- YRu₂GeP (space group I4mm), Cu dopant on a Ru site, site fraction 1/10: r2SCAN meta-GGA D(E) averaged from about 0.4 eV below to about 0.4 eV above EF 0.412 states/eV per atom
- VRuCoGa (space group P4mm), neutral vacancy on the Ru sublattice, supercell of 32 atoms: r2SCAN meta-GGA D(E) averaged from about 0.4 eV below to about 0.4 eV above EF 0.545 states/eV per atom, spin polarisation of the electronic states near the Fermi level 57.85 %, total magnetic moment per cell 9.177 μ_B, maximum atom-resolved spin moment 1.156 μ_B
- VNi₃Se₄ (space group P4̄3m): r2SCAN meta-GGA D(E) averaged from about 0.4 eV below to about 0.4 eV above EF 0.863 states/eV per atom
- ordered PtSSe₀.₅Te₀.₅ (space group Cm), neutral S antisite on the Pt site (next to 3 S, 1 Se and 2 Te), supercell of 36 atoms: MS-PBEl D(E) averaged from about 0.4 eV below to about 0.4 eV above EF 0.200 states/eV per atom
- Si₇C₃ (space group I4̄m2): HSEsol D(E) averaged from about 0.4 eV below to about 0.4 eV above EF 0.069 states/eV per atom
- CuAl₇ (space group Fm3̄m), neutral Cu antisite on the Al site (next to 10 Al and 2 Cu), supercell of 64 atoms: optB86b-vdW D(E) averaged from about 0.4 eV below to about 0.4 eV above EF 0.381 states/eV per atom
- gamma-trititanium pentoxide: GFN1-xTB (tight binding) D(E) averaged from about 0.4 eV below to about 0.4 eV above EF 1.373 states/eV per atom
- Ti₅Mo₃Al₄N₄ (space group P3m1), Ga dopant on an Al site (site 3 of 4), 25% Ga doping: HSE06 hybrid DFT D(E) averaged from about 0.4 eV below to about 0.4 eV above EF 0.398 states/eV per atom
- PtTa2S2Se4, P substituting for Se (3-fold site) in a sheet, 25% P: DFT-LDA D(E) averaged from about 0.4 eV below to about 0.4 eV above EF 0.395 states/eV per atom
- ordered SrZnIn₂.₅Ga₀.₅ (space group Amm2): DFT-LDA D(E) averaged from about 0.4 eV below to about 0.4 eV above EF 0.313 states/eV per atom
- Mg4CuIn (space group C2/c): HISS D(E) averaged from about 0.4 eV below to about 0.4 eV above EF 0.294 states/eV per atom
- Mg₃HfCo₈ (space group P3m1): DFT (PBEsol) D(E) averaged from about 0.4 eV below to about 0.4 eV above EF 1.142 states/eV per atom, spin polarisation of the electronic states near the Fermi level -42.86 %, maximum atom-resolved spin moment 1.284 μ_B
- Zr₄AuN₃ (space group P6₃/mmc): DFT (PBEsol) D(E) averaged from about 0.4 eV below to about 0.4 eV above EF 0.423 states/eV per atom
- Pt₅InBi (space group P4/mmm): DFT-LDA D(E) averaged from about 0.4 eV below to about 0.4 eV above EF 0.408 states/eV per atom
- Au₃Sb₂ (space group P2₁/c): r2SCAN meta-GGA D(E) averaged from about 0.4 eV below to about 0.4 eV above EF 0.338 states/eV per atom
- SrAuCuGe₂ (space group I4̄m2): DFT-LDA D(E) averaged from about 0.4 eV below to about 0.4 eV above EF 0.333 states/eV per atom